Simulation summary

r²SCAN+rVV10 gives monoclinic As1 Sb2 Se3 Y6 (C2/m) an ε″ (interband, 0.5 eV) of 30, an ε″ (interband, 0.75 eV) of 8.1, an ε″ (interband, 1 eV) of 3.4, an ε″ (interband, 1.25 eV) of 2.0, an ε″ (interband, 1.5 eV) of 1.9 and an ε″ (interband, 2 eV) of 3.6.
r2SCAN meta-GGA gives rhombohedral ordered Ba0.75Sr0.25Mg2 (R3m) an ε″ (interband, 0.5 eV) of 77, an ε″ (interband, 0.75 eV) of 65, an ε″ (interband, 1 eV) of 37, an ε″ (interband, 1.25 eV) of 19, an ε″ (interband, 1.5 eV) of 18 and an ε″ (interband, 2 eV) of 7.3.
r2SCAN meta-GGA gives AgZn8Ga2 (C2/m) an ε″ (interband, 3 eV) of 11 and an ε″ (interband, 5 eV) of 1.9.
r2SCAN meta-GGA gives cubic N1 Pt2 W3 (P4132) an ε″ (interband, 0.5 eV) of 113, an ε″ (interband, 0.75 eV) of 71, an ε″ (interband, 1 eV) of 45, an ε″ (interband, 1.25 eV) of 47, an ε″ (interband, 1.5 eV) of 37 and an ε″ (interband, 2 eV) of 33.
r²SCAN+rVV10 predicts that W2TeSe3 (Pm) has an ε″ (interband, 3 eV) of 9.4 and an ε″ (interband, 5 eV) of 11.
r2SCAN meta-GGA predicts that cubic Ga1 Ru2 W1 (Fm-3m) has an ε″ (interband, 3 eV) of 44 and an ε″ (interband, 5 eV) of 10.
r2SCAN meta-GGA predicts that tetragonal Co1 Cr1 Fe2 (P4/mmm) has an ε″ (interband, 3 eV) of 20 and an ε″ (interband, 5 eV) of 7.4.
r2SCAN meta-GGA gives orthorhombic Cu1 La1 Pd1 Y1 (Amm2) an ε″ (interband, 3 eV) of 9.5 and an ε″ (interband, 5 eV) of 6.7.
r2SCAN meta-GGA gives tetragonal Au2 Pd2 V1 (I4/mmm) an ε″ (interband, 3 eV) of 14 and an ε″ (interband, 5 eV) of 5.6.
r2SCAN meta-GGA predicts that tetragonal Ir1 Mn1 Ni2 (I-4m2) has an ε″ (interband, 3 eV) of 20 and an ε″ (interband, 5 eV) of 6.1.
r2SCAN meta-GGA predicts that Mg5Zn24 (I-43m) has an ε″ (interband, 0.5 eV) of 219, an ε″ (interband, 0.75 eV) of 101, an ε″ (interband, 1 eV) of 75, an ε″ (interband, 1.25 eV) of 55, an ε″ (interband, 1.5 eV) of 37 and an ε″ (interband, 2 eV) of 27.
r2SCAN meta-GGA predicts that CaMnCoC2 (I-4m2) has an ε″ (interband, 0.5 eV) of 30, an ε″ (interband, 0.75 eV) of 19, an ε″ (interband, 1 eV) of 18, an ε″ (interband, 1.25 eV) of 22, an ε″ (interband, 1.5 eV) of 15 and an ε″ (interband, 2 eV) of 11.